formula & case & method & remark & result \\
\hline
bare amorphous InGaZnO4 & surface Zn atom (bonded to 3 O; 1.9 Å below the surface's top heavy atom; one of 2 alike) & PBEsol ΔSCF on r2SCAN+rVV10 geometries & its lab check passed, but had no case like this; one small patch, and a learned potential made the glass & Zn 2p3/2 core-level shift with respect to the substrate line 0.95 eV \\
hydroxyl-terminated wurtzite ZnO(0001) with bridging OH at a surface density of 5.6 nm⁻² & surface Zn atom (bonded to 3 O, and to N of the adsorbate; 0.7 Å below the adsorbate-free surface's top heavy atom) beside the adsorbed product of the step O-H* + Zr(NMe2)4 → O-Zr(NMe2)3* + HNMe2, coverage 0.92 per nm² & HSE06 ΔSCF on r2SCAN+rVV10 geometries & its lab check passed, but had no case like this; the slab has an unscreened polarization field; the slab's own field lowers the top's lines by roughly 0.2 eV against the substrate's; the product may have lower forms & Zn 2p3/2 core-level shift with respect to the substrate line 0.04 eV \\
bare Ir(111) surface & Zn atom (in CH3Zn; bonded to C, and to 3 Ir of the surface) of reacted ZnMe2 (split into CH3Zn (on Ir) and CH3 (on Ir)), coverage 0.98 per nm² & r2SCAN ΔSCF on r2SCAN+rVV10 geometries & not checked against measurements; other products may be lower & core-level Zn 2p3/2 binding-energy shift (relative to Zn bonded to 2 C in gaseous ZnMe2, after adding the adsorbate-free surface's work function) -2.38 eV; initial-state part of the Zn 2p3/2 shift (relative to Zn bonded to 2 C in gaseous ZnMe2, after adding the adsorbate-free surface's work function) 0.78 eV; final-state (screening) part of the Zn 2p3/2 shift (relative to Zn bonded to 2 C in gaseous ZnMe2, after adding the adsorbate-free surface's work function) -3.16 eV \\
p(2×1)-O/Mo(110) (0.5 ML, threefold hollow) & Zn atom (bonded to 2 C, and to 3 Mo of the surface) of intact adsorbed ZnEt2, coverage 0.89 per nm² & PBEsol ΔSCF on r2SCAN+rVV10 geometries & not checked against measurements; at best metastable, as a reacted form is lower & core-level Zn 2p3/2 binding-energy shift (relative to Zn bonded to 2 C in gaseous ZnEt2, after adding the adsorbate-free surface's work function) -1.99 eV \\
H/Si(100)-(2×1) (1 ML, one H per dimer atom) & Zn atom (in CH3Zn; bonded to C, and to Si of the surface) of reacted ZnMe2 (split into CH3Zn (on Si) and CH3 (on Si)), coverage 0.85 per nm² & PBEsol ΔSCF on r2SCAN+rVV10 geometries & not checked against measurements; other products may be lower & core-level Zn 2p3/2 binding-energy shift (relative to Zn bonded to 2 C in gaseous ZnMe2) -1.46 eV \\
NH$_{2}$/NH-terminated β-Si$_{3}$N$_{4}$(0001) with 6.0 NH$_{2}$ nm⁻² and 6.0 NH nm⁻² & Zn atom (bonded to 2 C, and to N of the surface) of intact adsorbed ZnMe2, coverage 0.67 per nm² & PBEsol ΔSCF on r2SCAN+rVV10 geometries & not checked against measurements & core-level Zn 2p3/2 binding-energy shift (relative to Zn bonded to 2 C in gaseous ZnMe2) -3.23 eV \\
bare zinc-blende ZnS(110) & surface Zn atom (bonded to 3 S; 0.5 Å below the surface's top heavy atom; one of 6 alike) & HSE06 ΔSCF on r2SCAN+rVV10 geometries & its lab check passed, but had no case like this & Zn 2p3/2 core-level shift with respect to the substrate line 0.35 eV \\
bare W(110) surface & Zn atom (in C2H5Zn; bonded to C, and to 3 W of the surface) of reacted ZnEt2 (split into C2H5Zn (on W) and C2H5 (on W)), coverage 0.88 per nm² & PBEsol ΔSCF on r2SCAN+rVV10 geometries & not checked against measurements; other products may be lower & core-level Zn 2p3/2 binding-energy shift (relative to Zn bonded to 2 C in gaseous ZnEt2, after adding the adsorbate-free surface's work function) -2.46 eV \\
bare Al(111) & Zn atom (in C2H5Zn; bonded to C, and to 3 Al of the surface) of reacted ZnEt2 (split into C2H5Zn (on Al) and C2H5 (on Al)), coverage 0.91 per nm² & PBEsol ΔSCF on r2SCAN+rVV10 geometries & not checked against measurements; other products may be lower & core-level Zn 2p3/2 binding-energy shift (relative to Zn bonded to 2 C in gaseous ZnEt2, after adding the adsorbate-free surface's work function) -2.85 eV \\